{"compound": "melt-quenched amorphous Ta18.2Ti12.1O69.7", "method": "r²SCAN with HSE06's shift", "remark": "a learned potential made the glass", "calculated optical band gap (Tauc) [eV]": 4.28, "refractive index at 633 nm": 2.225}
{"compound": "melt-quenched amorphous SbTeSe (atomic ratio Sb:Te:Se = 40:15:45)", "method": "r²SCAN with HSE06's shift", "remark": "a learned potential made the glass; this method failed a lab check: Tauc gap, between like materials", "calculated optical band gap (Tauc) [eV]": 1.03}
{"compound": "amorphous Si70Y30 oxynitride with 49% N", "method": "r²SCAN with HSE06's shift", "remark": "a learned potential made the glass", "calculated optical band gap (Tauc) [eV]": 4.54, "refractive index at 633 nm": 1.920}
{"compound": "amorphous Si6Ge5Te49Se40", "method": "r²SCAN with HSE06's shift", "remark": "a learned potential made the glass; this method failed a lab check: Tauc gap, between like materials", "calculated optical band gap (Tauc) [eV]": 0.804}
{"compound": "melt-quenched amorphous GeAsSbTe (atomic ratio Ge:As:Sb:Te = 37:22:11:30)", "method": "r²SCAN with HSE06's shift", "remark": "a learned potential made the glass; this method failed a lab check: Tauc gap, between like materials", "calculated optical band gap (Tauc) [eV]": 0.358}
{"compound": "melt-quenched amorphous Ta18.6Al10.9Si2.6O67.9", "method": "r²SCAN with HSE06's shift", "remark": "a learned potential made the glass", "calculated optical band gap (Tauc) [eV]": 4.85, "refractive index at 633 nm": 1.890}
{"compound": "melt-quenched amorphous Ta18.2Bi8.8La3.9Ge1.6O67.6", "method": "r²SCAN with HSE06's shift", "remark": "a learned potential made the glass", "calculated optical band gap (Tauc) [eV]": 4.13, "refractive index at 633 nm": 2.140}
{"compound": "melt-quenched amorphous Hf17.7Ti15.7O66.7", "method": "r²SCAN with HSE06's shift", "remark": "a learned potential made the glass", "calculated optical band gap (Tauc) [eV]": 4.27, "refractive index at 633 nm": 2.238}
{"compound": "amorphous Hf71Lu29 oxynitride with 50% N", "method": "r²SCAN with HSE06's shift", "remark": "a learned potential made the glass", "calculated optical band gap (Tauc) [eV]": 3.32, "refractive index at 633 nm": 2.429}
{"compound": "melt-quenched amorphous Si22.8K8.1Al3.9B3.9O61.3", "method": "r²SCAN with HSE06's shift", "remark": "a learned potential made the glass", "calculated optical band gap (Tauc) [eV]": 6.77, "refractive index at 633 nm": 1.478}
{"compound": "melt-quenched amorphous Si30.5Ba1.7Zr1.7O66.1", "method": "r²SCAN with HSE06's shift", "remark": "a learned potential made the glass", "calculated optical band gap (Tauc) [eV]": 5.86, "refractive index at 633 nm": 1.513}
{"compound": "amorphous Hf52Ti48 oxide", "method": "r²SCAN with HSE06's shift", "remark": "a learned potential made the glass", "calculated optical band gap (Tauc) [eV]": 4.16, "refractive index at 633 nm": 2.271}